First-principles data

r²SCAN with HSE06 band edges run on alpha-quartz SiO2 in P3221, interstitial N (remark: a lower state may be missing) finished: zero-phonon line for hole capture in charge state -1 = 4.73 eV, lattice reorganization energy λ (h⁺ capture, initial q = -1) = 2.19 eV, average phonon energy for hole capture in charge state -1 = 73 meV, classical hole capture barrier (q = -1) = 0.73 eV, spectral width of the emission at T = 300 K (h⁺ capture, initial q = -1) = 1.00 eV
DFT-r2SCAN run on WSi2 in I4/mmm, freestanding 0.68-nm-thick (110)-oriented thin film, slab of 3 atomic layers, ordered O adlayer (5.6 atoms/nm²) on the top surface finished: z(O) − z(highest film atom) = 1.10 Å, minimum distance between adsorbed O and its nearest Si neighbor = 1.84 Å, minimum distance between adsorbed O and its nearest W neighbor = 2.12 Å
scalar-relativistic LDA run on single gas-phase pair of neutral Na and Re atoms, most stable electronic state found, E = 0 for the dissociated atoms (remark: not checked against measurements) finished: interaction energy at a separation of 0.6 Å = 650.3 eV, interaction energy at a separation of 0.7 Å = 372.9 eV, interaction energy at a separation of 0.8 Å = 227.8 eV
r²SCAN+rVV10 run on a single Mo adatom on one layer of pseudomorphic Mo on W(110) (remark: the added element's arrangement is assumed) finished: shortest distance to an Mo atom at the transition state of the lowest-barrier hop = 2.33 Å, adatom height at the transition state of the easiest hop, relative to the clean surface's outermost atom = 1.83 Å, net atomic charge from Bader analysis at the saddle of the easiest hop = -0.08 e, absolute Hirshfeld spin moment of the adatom at the saddle point of the easiest hop = 0.00 Bohr magnetons
optB88-vdW//r²SCAN+rVV10 run on β-Si3N4(0001) with 6.0 OH and 6.0 NH per nm², carrying the product of O-H* + MoO2(acac)2 → O-MoO2(acac)* + Hacac, reaction MoO2(acac)* + H2 → MoHO2* + Hacac, in-plane cell area 1.50 nm² (remark: not checked against measurements; the slab has a lower form) finished: activation barrier from the adsorbed state = 1.27 eV, energy of the transition state with respect to the separated reactants = 1.22 eV, energy of the adsorbed products relative to the separated reactants = 0.92 eV, ΔEr for non-interacting reactants going to non-interacting products = 1.91 eV, by-product desorption energy = 0.98 eV
DFT-r2SCAN run on amorphous InGaZnO4 of low density (5.53 g/cm³), In atom (neighbours O at 1.97, 2.01, 2.07 and 2.20 Å; nearest metal Ga at 2.75 Å; 3.32 Å from the defect) at an O vacancy (charge +2; the missing O was bonded to 2 In and 1 Zn; nearest metals Zn at 2.8 Å, In at 2.9 Å, Zn at 3.2 Å, In at 3.3 Å and Ga at 3.6 Å) (remark: such values missed their lab check, which had only other elements; a learned potential made the glass) finished: ¹¹⁵In quadrupolar coupling constant C_Q = 403 MHz, electric-field-gradient (EFG) asymmetry η = 0.16
DFT-r2SCAN run on glassy In2O3, O atom (bonded to 4 In; 3.37 Å from the defect) at an O vacancy (charge +2; the missing O was bonded to 3 In; nearest metals In at 2.2 Å, In at 2.4 Å, In at 2.6 Å, In at 3.2 Å and In at 3.6 Å) (remark: not checked against measurements; a learned potential made the glass; without the cell's charged background, about 0.2 eV higher per unit of positive charge; with the core hole its sign may differ) finished: initial-state O 1s core-level shift (CLS) from the mean O binding energy in the defect-free film = 0.03 eV, defect-induced initial-state shift in the O 1s binding energy of the same atom = -0.04 eV
transition-state theory on rev-vdW-DF2//r²SCAN+rVV10 run on a-TiO2 (4.1 OH/nm²), reaction O-[C6H11]* + MoCl5 → O-MoCl4* + [C6H11]Cl at a full inhibitor layer of 3-hexyne (bound by hexyne + H* → C6H11*; 2.7 per nm²), cell footprint 1.46 nm², gas pressure set to 10 Pa (remark: not checked against measurements; an unconfirmed saddle; one patch of a glass that a learned potential made; the separated products may be too high; with estimated vibrations) finished: log10 of the net turnover frequency in s⁻¹ at 250 °C, neglecting competing reactions = -7.7, log10 of the net turnover frequency in s⁻¹ at 400 °C, neglecting competing reactions = -6.3, log10 of the net turnover frequency in s⁻¹ at 550 °C, neglecting competing reactions = -5.4
harmonic transition-state theory on RPBE//rev-vdW-DF2 run on breakup of surface-bound SiH2CH3 into surface-bound SiHCH3 and H fragments on (021)-oriented, Si-terminated C49 TiSi2 (crystal axes chosen so that a < c < b) finished: log₁₀ of the forward rate constant kf (s⁻¹) at 200 °C = 8.7, log₁₀ of the forward rate constant kf (s⁻¹) at 300 °C = 9.4, log₁₀ of the forward rate constant kf (s⁻¹) at 400 °C = 9.9, common logarithm of the rate constant of the back reaction in s⁻¹ per site, at 300 °C and unit coverages = 8.9
DFT-HSE06 run on polar orthorhombic ZrO2 (space group Pca2_1) with 9.38% of the cations replaced by Sc and 9.38% by V, zero pressure, one Zr26Sc3V3O64 SQS (remark: not checked against measurements) finished: lattice parameter a = 5.305 Å, lattice constant b = 5.023 Å, lattice constant c = 5.072 Å
LAK on r²SCAN geometries run on amorphous InGaZnO_x (In/Ga/Zn molar ratio 2/1/1), O atom (bonded to 1 In, 2 Ga and 1 Zn; to 2 In and 2 Ga without the defect; 3.55 Å from the defect) at interstitial H (charge -1; as a hydroxyl; nearest metals Ga at 2.4 Å, Ga at 2.7 Å, In at 2.7 Å, Ga at 2.8 Å and Ga at 3.1 Å) (remark: such values missed their lab check; a learned potential made the glass; the structure isn't a minimum in HSE06; it may ionize in a larger cell; metals trap two of the electrons, and in HSE06 such forms are almost never as stable as charge +1; the sign means little, as η is near 1) finished: ¹⁷O quadrupole coupling constant (C_Q) = 3.63 MHz
scalar-relativistic MP2 run on an isolated pair of neutral Tc and Rh atoms, lowest electronic state found, relative to the separate atoms (remark: not checked against measurements) finished: interaction energy at a separation of 0.45 Å = 3811.2 eV, interaction energy at a separation of 0.5 Å = 2783.4 eV, interaction energy at a separation of 0.6 Å = 1586.3 eV, interaction energy at a separation of 0.7 Å = 932.6 eV, interaction energy at a separation of 0.8 Å = 539.5 eV, interaction energy at a separation of 0.9 Å = 313.6 eV
harmonic transition-state theory on optB88-vdW//rev-vdW-DF2 run on reaction Ru(cymene)(tmm)* → Ru(cyclo[C(C(CH3)2)CHCHC(CH3)CHCH])(tmm)* + H* on Ru(0001), cymene: p-cymene, tmm: trimethylenemethane (remark: the same calculation in rev-vdW-DF2 missed its lab check on barriers) finished: log₁₀ of the forward rate constant kf (s⁻¹) at 200 °C = 10.7, log₁₀ of the forward rate constant kf (s⁻¹) at 300 °C = 11.1, log₁₀ of the forward rate constant kf (s⁻¹) at 400 °C = 11.3, common logarithm of the rate constant of the back reaction in s⁻¹ per site, at 300 °C and unit coverages = -15.0, log10 γ at 300 °C, γ = reaction probability per gas-surface collision = 0.0
binary-encounter-Bethe (BEB) theory on Hartree-Fock orbitals with an ωB97M-V threshold run on gaseous RhCp(CO)(NMe3), name: carbonyl(cyclopentadienyl)(trimethylamine)rhodium (remark: not checked against measurements; Hartree-Fock's electronic state may differ from DFT's) finished: total EI cross section (50 eV) = 27.7 Å², total EI cross section (70 eV) = 29.7 Å², total EI cross section (100 eV) = 29.3 Å², total EI cross section (200 eV) = 23.7 Å², total EI cross section (500 eV) = 14.2 Å², total EI cross section (1000 eV) = 8.64 Å²
a mean-field microkinetic model on RPBE//rev-vdW-DF2 (worse than guessing on published processes) run on thermal ALD of iridium on the Ir(111) surface by sequential exposure to dicarbonyl(cyclopentadienyl)iridium(I) and (CH3)3CNH2, doses: 10 Pa for 2 s then 100 Pa for 10 s, with 5 s purges (remark: this model missed its lab check; the precursor already loosens a ligand as it lands; the model has no sink for the precursor's carbon, so any that stays limits growth; no growth of Ir; that may be false, as this functional puts deposition too far uphill) finished: net Ir growth per cycle at 100 °C = 0.00 atoms/nm²
RPBE run on Zr2Si in I4/mcm, Zr–Si vacancy pair (remark: the same calculation in r2SCAN missed its lab check on diffusion in compounds; its lowest form is 2 × Si vacancy plus Si on Zr's site) finished: effective energy of formation of the defect at 300 °C, stoichiometric crystal = 5.28 eV
optB88-vdW//rev-vdW-DF2 run on bond scission of adsorbed MoO(OH) that gives MoO2* and H* on molybdenum (321) (remark: this method puts whole depositions too far uphill) finished: ΔE of reaction with adsorbates at infinite separation = -1.38 eV
RPBE run on S at the Σ13 (320)[001] symmetric tilt grain boundary in fcc Cu, area per solute atom of 0.69 nm² (remark: the same calculation in r2SCAN missed its lab check) finished: ΔE_seg for the most stable segregation site, bulk Cu substitutional reference (negative = attractive) = -0.74 eV
DFT-r2SCAN run on In-Zn-O in the amorphous phase (In:Zn at. ratio 1:1), O atom (bonded to 4 In at 2.12 to 2.33 Å), non-defective cell, melt-quench realization 3 (remark: such values missed their lab check; a learned potential made the glass) finished: ¹⁷O quadrupole coupling constant (C_Q) = 2.37 MHz, electric-field-gradient (EFG) asymmetry η = 0.89
scalar-relativistic LDA run on single gas-phase pair of neutral P and Ir atoms, lowest state found, impact parameter b = 0, vs. Ecm (remark: not checked against measurements; lacks spin-orbit coupling, which matters here) finished: minimum interatomic separation R_min in a collision at 1 eV = 1.533 Å, minimum interatomic separation R_min in a collision at 3 eV = 1.496 Å, minimum interatomic separation R_min in a collision at 10 eV = 1.403 Å, minimum interatomic separation R_min in a collision at 30 eV = 1.252 Å, minimum interatomic separation R_min in a collision at 100 eV = 1.032 Å, minimum interatomic separation R_min in a collision at 300 eV = 0.811 Å
r²SCAN-D4//ωB97X-D3(BJ) run on gaseous Mo(CO)3, name: tricarbonylmolybdenum (remark: not checked against measurements) finished: vertical electron affinity = 1.28 eV, adiabatic electron affinity = 1.35 eV, vertical detachment energy of the anion = 1.36 eV
r²SCAN-D4/SMD//B3LYP-D4 with 12 explicit outer waters run on [Co(HO2)(H2O)5]⁺(aq) = [Co(HO2)(OH)(H2O)4](aq) + H⁺(aq), ligand, in any protonation state: peroxide (remark: the same calculation in ωB97M-V/SMD missed its lab check; the method's mean absolute error on like measurements is 2.6 log units) finished: acid ionization constant (pK_a) at 25 °C = 6.8
transition-state theory on HSE06-D3(BJ)//r²SCAN+rVV10 with a ωB97M-V cluster correction run on Si(001)-(2×1):H surface, apart from the reacting sites, reaction SiH2Cl2(g) → SiH2Cl* + Cl* (dissociative adsorption; SiH2Cl goes to the Si atom and Cl to the Ga atom) at the two atoms of one dimer (bare Si and bare Ga), in-plane supercell area 2.36 nm² (remark: r2SCAN+rVV10 missed its lab check on barriers) finished: log rate (base 10, s⁻¹ per free site) with the gas at 1 Torr as the initial state, at 400 °C = 0.5, log rate (base 10, s⁻¹ per free site) with the gas at 1 Torr as the initial state, at 600 °C = 0.8, log rate (base 10, s⁻¹ per free site) with the gas at 1 Torr as the initial state, at 800 °C = 1.1, log rate (base 10, s⁻¹ per free site) with the gas at 1 Torr as the initial state, at 1000 °C = 1.3, log10[k(400 °C)/s⁻¹], starting from the adsorbed state = 7.9, log10[k(600 °C)/s⁻¹], starting from the adsorbed state = 8.9
r²SCAN+rVV10 run on polar Pca2₁ phase of ZrO2 with 6.25 cat.% Ba and compensating vacancies on 3.12% of O sites, (111) layer biaxially strained by 0%, one Zr30Ba2O62 quasirandom cell, no configurational averaging (remark: not checked against measurements) finished: lattice parameter a = 5.317 Å, lattice constant b = 5.053 Å, lattice constant c = 5.141 Å